First-principles data

Within DFT-r2SCAN, substitutional Si on an Ga site near the amorphous Al2O3/amorphous InGa3Zn2O8 interface (0.3 Å into the amorphous InGa3Zn2O8 from interface 1, at a site bonded to 4 O) (remark: one site in one model; shallow levels aren't counted) is found to have a Fermi-level-independent charge state in the band gap of amorphous InGa3Zn2O8 of 1 e.